Calculated properties

We ran DFT-PBEsol on FeScF6 in R-3 (remark: doubtful: two programs disagree under PBEsol) and found that its volume is 15 Å³ per atom.

We ran MACE-MPA-0 (machine-learned potential) on trigonal GaIn₂Na₃O₆ in P3̄1m (-2% uniaxial strain along [0001]) and found that its energy relative to the unstrained cell is 3.163 meV/atom and its uniaxial stress, positive in tension is -4.143 GPa.

We ran HSEsol on NbP in Cmcm and found that its lowest optical phonon at the zone centre (negative if imaginary) is 110.7 cm⁻¹.

We ran vdW-DF2 on Rh2Co4AlGa5 in I4/mmm and found that its magnetic moment is 0.1 μB per atom.

When CsSrH2F in P4/mmm (+3% biaxial strain in the (001) plane) is calculated with r²SCAN+D3(BJ), the volume is 23 Å³ per atom.

When hexagonal PtSiTi in P6₃mc is calculated with DFT-HSE06, the volume is 15 Å³ per atom.

We ran WC on rhombohedral InS₂Y in R3̄m and found that its elastic constant C13 is 34.46 GPa, its elastic constant C33 is 100.5 GPa, its elastic constant C44 is 30.64 GPa, its Poisson's ratio (Hill average) is 0.261, its longitudinal speed of sound in a polycrystal is 4.482 km/s and its transverse speed of sound in a polycrystal is 2.549 km/s.

We ran DFT-HSE06 on triclinic AsCdMgSb₃Si₂ in P1 and found that its mean distance from Sb to its 4 nearest neighbours is 2.697 Å.

We ran rVV10 on monoclinic Pt₂Se₅TeTi in Cm (at 6 GPa) and found that its volume is 22 Å³ per atom.

When tetragonal AgNb₃Ru₄ in I4/mmm is calculated with HISS, the calculated band gap is 0.0 eV.

When BeO2 in Pa-3 (+1% biaxial strain in the (001) plane) is calculated with rMS-RPBEl, the calculated band gap is 4.4 eV.

When tetragonal BeGe₂MgP₄ in I4̄ (-3.6% biaxial strain in the (001) plane) is calculated with DFT-r2SCAN, the energy relative to the unstrained cell is 21.91 meV/atom and the mean in-plane stress, positive in tension is -5.187 GPa.